Task: estimate the DFT-PBEsol result for a neutral As-on-Si antisite (As(Si)) in TaSiAs (space group P4/nmm) (24-atom supercell).
Answer: average DOS within approximately ±0.4 eV of the Fermi level 0.255 states/eV per atom

Q: What does DFT-PBEsol give for MoVGe4 (space group P21/m)?
A: The average DOS within approximately ±0.4 eV of the Fermi level is 0.446 states/eV per atom.

Q: What does DFT-r2SCAN give for a neutral Pt vacancy (site 1 of 2) in CoPt2Ni (space group P2/m) (32-atom cell)?
A: The average DOS within approximately ±0.4 eV of the Fermi level is 0.887 states/eV per atom, the spin polarization near the Fermi level is -61.13 %, the total spin moment per cell is 29.56 Bohr magnetons and the largest single-site spin moment (m_max) is 2.221 Bohr magnetons.

Task: estimate the r2SCAN+rVV10 result for a neutral Fe-on-Ni antisite (Fe(Ni)) (next to 4 Fe, 4 Ni and 4 Zn) in ZnNi3Fe2 (space group Pmmm) (36-atom supercell).
Answer: average DOS within approximately ±0.4 eV of the Fermi level 0.623 states/eV per atom, spin polarization near the Fermi level -53.66 %, total spin moment per cell 45.35 Bohr magnetons and largest single-site spin moment (m_max) 2.909 Bohr magnetons

Task: estimate the DFT-PBE result for a Ga-for-Pt substitution (Ga(Pt)) in PtCoSi4 (space group R-3m) (25% Ga doping).
Answer: average DOS within approximately ±0.4 eV of the Fermi level 0.282 states/eV per atom

Q: What does DFT-PBEsol give for Co substituting for Pt in Fe3Pt2Pd3Ni4 (space group P2/m) (1 in 4)?
A: The average DOS within approximately ±0.4 eV of the Fermi level is 0.867 states/eV per atom, the spin polarization near the Fermi level is -52.52 %, the total spin moment per cell is 28.71 Bohr magnetons and the largest single-site spin moment (m_max) is 3.072 Bohr magnetons.

Task: estimate the SCAN result for Ge substituting for As (site 1 of 2) in Pd2As (space group P-62m) (11.1% Ge).
Answer: average DOS within approximately ±0.4 eV of the Fermi level 0.472 states/eV per atom

Q: What does DFT-PBE give for a B-for-N substitution (B(N)) in strontium subnitride (Sr2N) (space group R-3m) (25% B doping)?
A: The average DOS within approximately ±0.4 eV of the Fermi level is 0.680 states/eV per atom.

Task: estimate the DFT-PBEsol result for Hf (space group P6/mmm).
Answer: average DOS within approximately ±0.4 eV of the Fermi level 0.902 states/eV per atom

Q: What does WC give for a Lu-for-Sc substitution (Lu(Sc)) in Sn3Sc (space group P63/mmc) (25% Lu doping)?
A: The average DOS within approximately ±0.4 eV of the Fermi level is 0.559 states/eV per atom.

Task: estimate the DFT-PBE result for Mg substituting for Au (next to 4 Bi and 8 Pd) in Pd6Au3In2Bi (space group Fmmm) (1 in 6).
Answer: average DOS within approximately ±0.4 eV of the Fermi level 0.393 states/eV per atom

Task: estimate the PBE+D3(BJ) result for Cl substituting for Se in Hf2SeTe3 (space group P3m1) (1 in 4).
Answer: average DOS within approximately ±0.4 eV of the Fermi level 0.465 states/eV per atom

Task: estimate the DFT-PBE result for a neutral C interstitial (C(i)) in rock-salt tantalum carbide (space group Fm-3m) (32-atom supercell).
Answer: average DOS within approximately ±0.4 eV of the Fermi level 0.298 states/eV per atom

Task: estimate the DFT-PBE result for a neutral vacant Hf site (Vac(Hf)) in dihafnium sulfide (Hf2S) (space group P63/mmc) (24-atom supercell) (remark: doubtful).
Answer: average DOS within approximately ±0.4 eV of the Fermi level 0.502 states/eV per atom

Q: What does DFT-r2SCAN give for a neutral vacant Ta site (Vac(Ta)) in TaZrB4 (space group P6/mmm) (24-atom supercell)?
A: The average DOS within approximately ±0.4 eV of the Fermi level is 0.121 states/eV per atom.

Q: What does r2SCAN+rVV10 give for Ti2Ru3RhAl2 (space group P4/mmm)?
A: The average DOS within approximately ±0.4 eV of the Fermi level is 0.370 states/eV per atom.

Q: What does DFT-PBEsol give for NbTiSi4 (space group F222)?
A: The average DOS within approximately ±0.4 eV of the Fermi level is 0.275 states/eV per atom.

Q: What does r2SCAN+rVV10 give for a B-for-C substitution (B(C)) in Hf2CSn MAX phase (substitution level 1/8)?
A: The average DOS within approximately ±0.4 eV of the Fermi level is 0.329 states/eV per atom.

Q: What does DFT-r2SCAN give for a neutral vacant Fe site (Vac(Fe)) in L12 FePd3 (space group Pm-3m) (32-atom supercell)?
A: The average DOS within approximately ±0.4 eV of the Fermi level is 0.698 states/eV per atom, the spin polarization near the Fermi level is -37.17 % and the largest single-site spin moment (m_max) is 3.511 Bohr magnetons.

Task: estimate the DFT-r2SCAN result for Cd3Se2Te (space group P-3m1).
Answer: average DOS within approximately ±0.4 eV of the Fermi level 0.168 states/eV per atom

Task: estimate the TPSS result for ZrHfAl4C5 (space group R3m).
Answer: average DOS within approximately ±0.4 eV of the Fermi level 0.156 states/eV per atom

Task: estimate the r2SCAN+rVV10 result for a neutral vacant Ti site (Vac(Ti)) (site 4 of 6) in Ti3Zr2 (space group Cm) (30-atom supercell).
Answer: average DOS within approximately ±0.4 eV of the Fermi level 1.151 states/eV per atom

Q: What does rev-vdW-DF2 give for MoTaS2Se2 (space group P3m1) ((0001) biaxial strain, ε_∥ = -1.5%)?
A: The average DOS within approximately ±0.4 eV of the Fermi level is 0.360 states/eV per atom.

Q: What does SCAN give for TiHfSi4 (space group Amm2)?
A: The average DOS within approximately ±0.4 eV of the Fermi level is 0.245 states/eV per atom.